First-principles data

Calculations on the reaction Ti(CH3CH(CH3)O)4* → Ti(CH3CH(CH3)O)3(CH3C(CH3)O)* + H* on Si-terminated C54-TiSi2(111) precovered with 2.8 CH3CH(CH3)O per nm² (1.82 nm² of surface per periodic cell) with optB88-vdW//rev-vdW-DF2 (remark: the same calculation in rev-vdW-DF2 missed its lab check on clean surfaces' barriers; the surface itself rearranges; the search may have missed a lower arrangement of the layer; it binds differently on the clean surface) yield an energy of the transition state less that on the clean surface, both relative to the gas of 1.21 eV.
Calculations on the reaction HCHO* → CH2* + O* on Mo(110) precovered with 12.5 CO per nm² (1.12 nm² cell) with rev-vdW-DF2 (remark: this method missed its lab check on clean surfaces' barriers) yield an activation barrier from the adsorbed reactant of 0.93 eV, a reverse activation barrier from the separately adsorbed products of 2.23 eV and an energy of the transition state less that on the clean surface, both relative to the gas of 1.90 eV.
Calculations on an H atom (neighbours Ga at 1.63 Å (which has 3 O), Zn at 1.89 Å (3 O); nearest O at 2.64 and 2.74 Å) at an O vacancy holding one H (charge +1; as H on metal; the missing O was bonded to 1 In, 1 Ga and 2 Zn; nearest metals Ga at 1.8 Å, Zn at 2.2 Å, In at 2.5 Å, Zn at 2.9 Å and Ga at 3.2 Å) in amorphous In-Ga-Zn-O (In:Ga:Zn = 1:1:2) with LAK on r2SCAN geometries (remark: such values missed their lab check, which had only other elements; a learned potential made the glass) yield a quadrupole coupling C_Q of ²H of 0.071 MHz and a field-gradient asymmetry η of 0.28.
With r²SCAN, we obtain for Sc_Ga-B_Ga in wurtzite GaN (P63mc) (lowest-energy structure taken separately for each charge) (remark: not checked against measurements) a lowest principal value of the elastic dipole (positive if it expands the crystal) (charge 0) of -10.9 eV, a middle principal value of the elastic dipole (positive if it expands the crystal) (charge 0) of -9.3 eV and a highest principal value of the elastic dipole (positive if it expands the crystal) (charge 0) of -7.6 eV.
Calculations on NaCl-type Al0.67Sc0.33N with silicon substituting for 8.33% of the cations and carbon for 8.33% of the anions (zero stress, one Al28Sc16Si4C4N44 special quasirandom structure (SQS)) with HSE06 on r2SCAN+rVV10 geometries (remark: this method missed its lab check) yield a calculated band gap (counting any defect levels) of 2.20 eV.
With r2SCAN+rVV10, we obtain for MoO2Cl2 on AlN(10-10) with every surface Al bonded to one F and every surface N bonded to one H (1.08 intact molecules per nm²) a net Bader charge on the adsorbate of 0.03 e and a vacuum level shift on adsorption of 0.73 eV.
Calculations on the point defect N_O in sinoite (Si2N2O) (Cs geometry, charge q = +1) with HSE06 at r2SCAN's lattice yield a mean distance from N to 2 Si neighbours (for the defect's N) of 1.773 Å.
With HSE, we obtain for interstitial O near the interfaces of HfO2 over SiO2 on Si(110) (1.6 Å into the amorphous HfO2 from interface 3, the second interface of SiO2 with HfO2, bonded to 2 Hf + 1 O at charge 0, bonded to 3 Hf at charge -2) (remark: one site in one model; one charge is only metastable; the defect moves or rebonds away from this site; its depth differs with its charge; this method missed its lab check) a transition level above valence band of Si (-1/-2) of -1.07 eV, a transition level below conduction band of Si (-1/-2) of 2.19 eV, a transition level above valence band of amorphous HfO2 (-1/-2) of 1.57 eV, a transition level below conduction band of amorphous HfO2 (-1/-2) of 3.99 eV, a transition level above valence band of amorphous SiO2 (-1/-2) of 2.17 eV and a transition level below conduction band of amorphous SiO2 (-1/-2) of 5.30 eV.
With HSE06 on r2SCAN geometries, we obtain for Mo interstitial in a-Ta3N5 (total charge +6, sample mean over the set of cells) (remark: not checked against measurements; a learned potential made the glass; a lower path may be missing) a barrier to migrate 10 Å from its lowest site of 5.69 eV.
Calculations on an O atom (bonded to 1 In, 1 Ga and 2 Zn; 3.85 Å from the defect) at two interstitial H from a split H2 (charge 0; as one H on metal and a hydroxyl; the metals nearest to either H are Zn at 1.7 Å, Zn at 1.8 Å, Zn at 2.2 Å, In at 2.6 Å and In at 2.8 Å) in amorphous In-Ga-Zn-O (In:Ga:Zn = 2:1:3) with r²SCAN (remark: such values missed their lab check; a learned potential made the glass) yield a quadrupole coupling C_Q of ¹⁷O of -3.18 MHz and a field-gradient asymmetry η of 0.56.
With r2SCAN+rVV10, we obtain for the reaction O-H* + Si2Cl6 → O-Si(SiCl3)Cl2* + HCl (first ligand exchange; SiCl3 = trichlorosilyl) on hydroxylated monoclinic-phase ZrO2(-111) at 4.5 bridging OH per nm² (calculated in a cell of 1.33 square nanometers) (remark: not checked against measurements; includes a rearrangement of the surface) an adsorption energy before reaction (negative if bound) of -2.51 eV.
Calculations on Al_Si at the coincidence-site-lattice interface between Si-terminated NiSi2(111) and N-terminated TiN(111) (areal solute density 1/0.88 nm⁻², commensurate 7:12 surface cells, θ = 10.9°, ε(TiN) = -2.8%, -2.8%) with r²SCAN (remark: this method missed its lab check; an idealized interface, with no sites tried inside the TiN; may not be fully relaxed; the conductor would break within itself first; the fracture surfaces are metastable) yield a Rice-Wang change in the work of separation per solute atom (negative if embrittling) (solute on the NiSi2 fracture surface) of 0.07 eV and a change in the work of separation per area (solute on the NiSi2 fracture surface) of 0.01 J/m².
Calculations on an antipolar o-HfO2 (100) film (Pbca, freestanding, 6 cation layers thick) (top and bottom surfaces each with 2 NH3 added per 26 Å², Miller indices of the 10.0 × 5.2 × 5.0 Å cell) with one-shot HSE06 on r2SCAN+rVV10 orbitals and geometries (remark: not checked against measurements) yield a surface energy (mean of both faces, relative to the crystal and free NH3 at 0 K) of 0.65 J/m2 and an energy relative to the bulk monoclinic (P21/c) phase and free NH3 at 0 K of 234.1 meV per cation.
Calculations on CH2CCH2 on Al-terminated NiAl(100) with detailed balance with unit sticking on r2SCAN+rVV10//rev-vdW-DF2 (remark: the same calculation in rev-vdW-DF2 missed its lab check on binding energies) yield a log10 of the desorption rate constant in s⁻¹ (200 °C) of -14.4, a log10 of the desorption rate constant in s⁻¹ (300 °C) of -8.9 and a log10 of the desorption rate constant in s⁻¹ (400 °C) of -5.0.
Calculations on the band of the C-C stretch of CH3 bonded to C (mixed with the rock of CH3 bonded to C; N-C stretch of CH3 bonded to N; the higher in wavenumber of 2 such; one mode per cell) at the reacting site after the step (O)2Hf(NEtMe)2* + H2O → (O)2Hf(NEtMe)(OH)* + HNEtMe (earlier: Hf(NEtMe)4 binds at O-H and loses NEtMe as HNEtMe, then the grafted group loses NEtMe as HNEtMe to another O-H) on amorphous SiO2 slab bearing 4.1 OH per square nanometer of surface (cell covering 1.5 square nanometres) with GGA-PBEsol (remark: not checked against measurements; one small patch, and a learned potential made the glass; the product may have lower forms; rough, from few k-points) yield an infrared intensity (per cell, summed over both in-plane directions) of 140 km/mol.
With ωB97M-V//ωB97X-D3(BJ), we obtain for the gas-phase dissociation TiCp(NMe2)3⁺ → TiCp(NMe2)2 + NMe2⁺ (rearranged) (remark: not checked against measurements) a dissociation energy at 0 K of 1.81 eV.
Calculations on C_i-B_Si in 4H-SiC (lowest-energy structure taken separately for each charge) with r²SCAN (remark: not checked against measurements) yield a lowest principal value of the elastic dipole (positive if it expands the crystal) (charge -1, Fermi level at the valence band top) of -11.1 eV, a middle principal value of the elastic dipole (positive if it expands the crystal) (charge -1, Fermi level at the valence band top) of -1.1 eV and a highest principal value of the elastic dipole (positive if it expands the crystal) (charge -1, Fermi level at the valence band top) of 21.4 eV.
With HSE06 on r2SCAN geometries, we obtain for a Zn atom (bonded to 4 O; 3.44 Å from the defect) at an O vacancy (charge 0; the missing O was bonded to 3 In and 1 Zn; nearest metals In at 1.7 Å, In at 2.2 Å, Zn at 2.3 Å, In at 2.7 Å and Zn at 3.4 Å) in amorphous In-Zn mixed oxide with a molar In-to-Zn ratio of 2:1 (remark: such values missed their lab check; a learned potential made the glass; it may ionize in a larger cell) a quadrupole coupling C_Q of ⁶⁷Zn of 26.9 MHz.
With PBEsol on HSE06 geometries, we obtain for Ti on Mg's site next to a vacancy of O in MgO (Fm-3m) (charge 0, spin 1, about C4v symmetry, nucleus: Ti with 5 O at 2.14 to 2.27 Å, part of the defect and with the most spin) a net spin on the atom (in its Voronoi cell) of 1.551 electrons.
Calculations on Cl interstitial in amorphous In-Ga-O (In:Ga = 3:1) (at a site where it rests at charge -1 as a chloride ion, with Cl bonded to In at 2.63 Å, In at 2.63 Å, In at 2.75 Å, In at 2.85 Å, Fermi level at the conduction band minimum, against ½Cl2) with r²SCAN (remark: a learned potential made the glass; not checked against measurements; one site in one model; includes a lasting rearrangement of the glass) yield a formation energy (charge -1) of -0.12 eV.
With r²SCAN, we obtain for P_Si-N_O in tetragonal ZrSiO4 (I41/amd) (charge 0, Cs symmetry, atom: the defect's P, with 1 N and 3 O as neighbours) a single-atom (Einstein) wavenumber (stiffest axis, with all other atoms held) of 779 cm-1, a single-atom (Einstein) wavenumber (middle axis, with all other atoms held) of 681 cm-1 and a single-atom (Einstein) wavenumber (softest axis, with all other atoms held) of 635 cm-1.
Calculations on breakdown of CH3CCH already adsorbed on Co/Si-terminated CoSi2(110) into CH3C* and CH* with optB88-vdW//rev-vdW-DF2 (remark: the same calculation in rev-vdW-DF2 missed its lab check) yield an activation barrier from the adsorbed reactant of 1.70 eV and an energy of the transition state relative to the gas-phase reactant of -0.74 eV.
With r2SCAN+rVV10//rev-vdW-DF2, we obtain for Ir(acac)(CO)2 adsorbed on Ir(111) precovered with 23.0 B per nm² (1.61 nm² cell, acac: acetylacetonate) (remark: the same calculation in rev-vdW-DF2 missed its lab check on clean surfaces; the layer has a lower arrangement that the search missed; the search may have missed a lower arrangement of the layer) an adsorption energy (negative if bound) of -2.83 eV.
With harmonic transition-state theory on RPBE//rev-vdW-DF2, we obtain for Rh(chd)(ads) + O(ads) → Rh(cyclo[CH2CHCHCHCHCH])(ads) + OH(ads) on Rh(100) (chd: 1,3-cyclohexadiene) (remark: a lower path, on which other bonds change too, may exist) a log10 of the forward rate constant in s⁻¹ (200 °C, per site at unit coverages) of 3.4, a log10 of the forward rate constant in s⁻¹ (300 °C, per site at unit coverages) of 5.0 and a log10 of the forward rate constant in s⁻¹ (400 °C, per site at unit coverages) of 6.2.
Calculations on a Si vacancy (charge -1; spin moment 1 μB; 7.7 Å into the Si0.5Ge0.5 from the interface; nearest its centre are Ge at 2.0 Å, Si at 2.0 Å and Ge at 2.1 Å) in a stack of pseudomorphic Si0.5Ge0.5 on Si(001) with PBEsol on HSE06 geometries (remark: atoms' shifts narrowly missed their lab check; one small model of the interface) yield an initial-state Ge 2p binding-energy shift caused by the defect (one atom 2.0 Å from the defect's centre) of -0.08 eV, an initial-state Si 2p binding-energy shift caused by the defect (one atom 2.0 Å from the defect's centre) of 0.28 eV, an initial-state Ge 2p binding-energy shift caused by the defect (one atom 2.1 Å from the defect's centre) of -0.53 eV, an initial-state Si 2p binding-energy shift caused by the defect (one atom 2.1 Å from the defect's centre) of -0.24 eV, an initial-state Si 2p binding-energy shift caused by the defect (one atom 3.5 Å from the defect's centre) of 0.13 eV and an initial-state Ge 2p binding-energy shift caused by the defect (one atom 3.5 Å from the defect's centre) of -0.07 eV.
With BEEF-vdW on rescaled rev-vdW-DF2 geometries, we obtain for the inward O diffusion step at the CoSi(100) surface terminated by Co and Si (initial state: most stable subsurface site down to 2.15 Å, final state: most stable site 2.15–4.3 Å deep, moving atom: the most weakly adsorbed of 4 O per cell (5.1 nm⁻²), others remain adsorbed) (remark: not checked against measurements; magnetic, but relaxed without spin; not the effective barrier, as the route passes a lower minimum that would trap the atom) an energy of the saddle point relative to the starting site (without zero-point energy) of 2.16 eV.
With rev-vdW-DF2, we obtain for the elementary step SiCl2OCH3(ad) → CH3O(ad) + SiCl2(ad) on HfSi(210) terminated by Si atoms (axis order b < c < a) (remark: not checked against measurements) a reaction energy (each species adsorbed separately) of 0.12 eV.
Calculations on an H atom (neighbours Zn at 1.85 Å (which has 3 O), In at 1.90 Å (4 O); nearest O at 2.71 and 2.71 Å) at an O vacancy holding one H (charge +1; as H on metal; the missing O was bonded to 1 In, 1 Ga and 2 Zn; nearest metals In at 2.0 Å, Zn at 2.1 Å, Zn at 2.3 Å, Ga at 2.5 Å and In at 3.6 Å) in amorphous In-Ga-Zn oxide (In:Ga:Zn = 3:2:1) with r²SCAN (remark: such values missed their lab check, which had only other elements; a learned potential made the glass; includes a lasting rearrangement of the glass) yield a quadrupole coupling C_Q of ²H of 0.042 MHz and a field-gradient asymmetry η of 0.23.
With ωB97M-V/C-PCM//B3LYP-D4, we obtain for the aqueous cleavage of the Si-O bond of Si(OH)F2-OH by HF with H3O⁺ (3 further explicit waters, etchant at 1 mol/L, its parts already together, associative path) (remark: this method missed its lab check) a Gibbs energy of the product complex relative to the separated reactants (25 °C) of 10.8 kJ/mol.
With r2SCAN+rVV10, we obtain for B1-phase GaN with Zn occupying 8.33% and Sn occupying 8.33% of cation sites (zero stress, one Ga40Zn4Sn4N48 special quasirandom structure (SQS)) (remark: not checked against measurements) a lattice constant a of 4.255 Å.
Calculations on a Si vacancy plus 2 H atoms near the interface of Si3N4 on an Si(001) substrate (1.2 Å deep in Si, measured from interface 1) with HSE (remark: one site in one model) yield a net spin moment (charge state +1) of 1 μB and a largest Hirshfeld spin of one atom, on Si (charge state +1) of 0.42 μB.
With ωB97M-V//ωB97X-D3(BJ), we obtain for the gas-phase dissociation La(NH2)(OEt)2⁺ → La(NH2)(OEt) + OEt⁺ (rearranged) (remark: not checked against measurements) a dissociation energy at 0 K of 3.51 eV.